First-principles data

Ti<sub>2</sub>Nb<sub>3</sub>CrN<sub>6</sub> (#156) by MACE-MPA-0 (machine-learned potential) => cell volume per atom 10.0 Å3/atom
Cu<sub>4</sub>Ru<sub>2</sub>NiAl<sub>9</sub> (#99) by optB86b-vdW (remark: doubtful: it includes the strain energy of another functional's geometry) => ΔE<sub>f</sub> -0.33 eV per atom